* Au$_6$Sn$_2$Bi (C2/c, monoclinic): HSE12 density of states within about 0.4 eV of the Fermi energy 0.299 states/eV per atom
* La$_2$NiGaSi$_2$(010) surface (Imm2, orthorhombic), 6.3 Å film: r²SCAN density of states within about 0.2 eV of the Fermi energy 0.870 states/eV per atom
* SrCa$_5$O$_6$(010) surface (C2/m, monoclinic), 15.4 Å film: r²SCAN E$_{surf}$ 1.8 J/m^2
* CaZrP (P4/nmm, tetragonal): r²SCAN mean atomic volume 22 A^3/atom
* WMo$_3$P$_6$SbAs (Cm, monoclinic): PET-OMAD-S (machine-learned potential) isotropic aggregate V$_S$ 3.602 km s⁻¹, Debye characteristic temperature from elastic data 478.0 K
* Mn6FeGaN2 (Fm-3m), neutral Ga-on-Fe antisite, 40-atom cell, from the pure elements: PET-OMat-S (machine-learned potential) energy of formation -1.0 eV
* HfGeO$_4$ (hafnium germanate) (P4/nbm, tetragonal): r²SCAN mass density 8.625 g/cm^3, average nearest-neighbor distance ⟨d$_{NN}$⟩ 1.853 Å, a 5.088 Å, lattice constant c 4.688 Å, average bond length from Ge to its 6 closest atoms 2.046 Å, average bond length from Hf to its 6 closest atoms 2.186 Å
* BiSO3F (P21/m), (010) surface, 3.5 Å film: HSE06+BSE lowest direct exciton binding energy 2.898 eV, energy of the lowest optically active exciton 1.899 eV
* chalcopyrite silver indium ditelluride, point defect Se$_{\mathrm{Te}}$, 1 in 16: PET-OMAD-S+D3(BJ) (machine-learned potential) energy of substitution -0.3 eV
* Mg3Zn4O7 (R3), neutral Mg vacancy, 28-atom cell, from the pure elements: MACE-MPA-0 (machine-learned potential) energy of formation 7.0 eV
* ZrVS2Se2 (P2/m), sheet, 1 layer: r2SCAN+D3(BJ)+SOC density of states within about 0.2 eV of the Fermi energy 0.290 states/eV per atom, max. atomic spin moment m$_s$ 1.331 μB, magnitude of the largest atomic orbital magnetic moment 0.019 μB
* Ta$_3$TiVC$_5$ (R3m, rhombohedral), point defect Va$_{\mathrm{C}}^{0}$ (site 4 of 5), 40-atom cell, from the pure elements: PET-OMat-S (machine-learned potential) energy of formation 0.7 eV
* AuHf (P4/nmm), neutral H interstitial, 32-atom cell: r²SCAN largest displacement magnitude among host-lattice atoms 0.059 Å
* AgFeZr$_2$F$_{11}$ (C2/m, monoclinic), point defect Y$_{\mathrm{Zr}}$, 1 in 4: r²SCAN a 9.189 Å, b 6.912 Å, lattice constant c 7.729 Å, average distance from the dopant site to its 7 nearest neighbors 2.223 Å, volume change per atom -1.456 %
* LuSn$_2$, (001) slab, about 8 Å thick, with Sc for the outermost Lu: HSE06 density of states within about 0.2 eV of the Fermi energy 0.420 states/eV per atom
* MgCd$_2$Zn$_3$Te$_6$ (Pmm2, orthorhombic), point defect Cd$_{\mathrm{Te}}^{0}$ (site 3 of 6), 24-atom cell: DSH calculated max. energy gap near E$_F$ 1.244 eV, calculated HOMO-LUMO energy gap ΔE$_{HL}$ 0.000 eV
* Nb$_3$Au$_2$(110) surface (I4/mmm, tetragonal), 4.8 Å film: HISS calculated band gap E$_g$ 0.0 eV
* MgZnSe$_2$ (P3m1, trigonal), point defect v$_{\mathrm{Zn}}^{0}$ (site 3 of 3), 36-atom cell, from the pure elements: PBEsol (remark: doubtful) energy of formation 3.7 eV
* YGa4 (Imma), (100) surface, 8.8 Å film: PBEsol (remark: doubtful) density of states within about 0.2 eV of the Fermi energy 0.402 states/eV per atom
* TaSe$_3$ (tantalum triselenide) (P2$_1$/m, monoclinic), point defect Sr$_{\mathrm{Ta}}$ (site 1 of 2), 1 in 12: LDA (remark: doubtful: it includes the strain energy of another functional's geometry) energy of substitution 1.4 eV
* Fe$_6$AlSi$_5$(001) surface (Immm, orthorhombic), 5.8 Å film: r²SCAN (remark: doubtful: it includes the strain energy of another functional's geometry) E$_{surf}$ 2.1 J/m^2
* BaYAg2 (P4/mmm), (110) surface, 10.6 Å film: r²SCAN calculated band gap E$_g$ 0.0 eV
* ZrCuAl$_2$ (P4/mmm, tetragonal): r²SCAN density of states within about 0.4 eV of the Fermi energy 0.380 states/eV per atom
* Cd$_2$Zn$_5$Te$_7$ (P1, triclinic), point defect Cu$_{\mathrm{Zn}}$ (site 2 of 5), 1 in 10: HSE06 calculated max. energy gap near E$_F$ 1.780 eV, calculated HOMO-LUMO energy gap ΔE$_{HL}$ 0.000 eV